Simulation summary

Calculations on Al1 As1 In2 N2 (No. 156) (-1% isotropic strain within the (0001) plane) with DFT (PBEsol) (remark: doubtful) yield an E_strain of 2.070 meV atom⁻¹. With SevenNet-l3i5 (machine-learned potential), we obtain for Pb6 S5 Se1 (No. 12) (+1.6% [100] uniaxial strain, lateral dimensions fixed) an E_strain of 1.774 meV atom⁻¹ and a uniaxial normal stress (compression negative) of 1.258 GPa. With r2SCAN meta-GGA, we obtain for B2 O6 Pb1 Sr1 (No. 148) (+1.5% isotropic strain within the (0001) plane) an E_strain of 3.230 meV atom⁻¹ and a mean in-plane stress (negative in compression) of 2.849 GPa. Calculations on Cd1 S2 Se3 Zn4 (No. 160) (+1.2% isotropic strain within the (0001) plane) with PET-OMat-S (machine-learned potential) yield an E_strain of 2.336 meV atom⁻¹ and a mean in-plane stress (negative in compression) of 1.311 GPa.